First-principles data

At the RPBE at r²SCAN's lattice level, C replacing N adjacent to a vacancy on the B sublattice in boron nitride [F-43m] (charge 0, C3v symmetry) shows a mean C–B distance (defect C to 3 B neighbours) of 1.553 Å.